Computed values

Calculations on tetragonal AlOsO4 [I41md, tetragonal] with DFT (r2SCAN) yield a nearest neighbours (Al–O) of 1.89 Å and a nearest neighbours (Os–O) of 1.93 Å.

With DFT (r2SCAN), we obtain for orthorhombic SrMg4Pt [Pmma, orthorhombic] a nearest neighbours (Mg–Pt) of 2.66 Å and a nearest neighbours (Sr–Pt) of 3.15 Å.

With r2SCAN+rVV10, we obtain for orthorhombic K3InAs2 [Ibam, orthorhombic] a nearest neighbours (In–As) of 2.72 Å and a nearest neighbours (K–As) of 3.29 Å.

With DFT (r2SCAN), we obtain for rhombohedral HfTi4Nb2 [R-3m, rhombohedral] a nearest neighbours (Ti–Nb) of 2.78 Å, a nearest neighbours (Ti–Ti) of 2.85 Å and a nearest neighbours (Hf–Ti) of 2.88 Å.

With r2SCAN+U, we obtain for orthorhombic CsPu2Cl7 [Cmmm, orthorhombic] a nearest neighbours (Pu–Cl) of 2.73 Å and a nearest neighbours (Cs–Cl) of 3.75 Å.

With r2SCAN+rVV10, we obtain for monoclinic NiB12H12 [C2/c, monoclinic] a nearest neighbours (B–H) of 1.18 Å and a nearest neighbours (Ni–H) of 1.91 Å.

With DFT (r2SCAN), we obtain for monoclinic Na3Ce2CrS6 [C2/m, monoclinic] a nearest neighbours (Cr–S) of 2.51 Å, a nearest neighbours (Ce–S) of 2.83 Å and a nearest neighbours (Na–S) of 2.84 Å.

Calculations on cubic Tl2NiInF6 [Fm-3m, cubic] with r2SCAN+U yield a nearest neighbours (Ni–F) of 2.02 Å, a nearest neighbours (In–F) of 2.26 Å and a nearest neighbours (Tl–F) of 3.03 Å.